At the r2SCAN+rVV10 level, the (211) surface of HgTe (space group F-43m) shows a surface energy of 0.30 J/m2.
At the r2SCAN+rVV10 level, Bi2RhLa5(1 0 0) (space group Pnma) shows a surface energy of 0.94 J/m2.
At the r2SCAN+D4 level, GeSe(0 1 0) (space group Cmcm) shows a surface energy of 0.13 J/m2.
At the r2SCAN level, Sn8Zn7CdAs16(1 0 0) (space group I-4) shows a surface energy of 0.65 J/m2.
According to r2SCAN, Au2Pd3Sc(0 1 0) (space group Cmmm) has a surface energy of 1.17 J/m2.
According to PBEsol, Al5Se8(1 0 0) (space group F-43m) has a surface energy of 0.15 J/m2.
At the r2SCAN+rVV10 level, the (101) surface of LiCuGa2Te4 (space group I-4) shows a surface energy of 0.50 J/m2.
According to r2SCAN, Sc2N(01-12) (space group P-3m1) has a surface energy of 1.45 J/m2.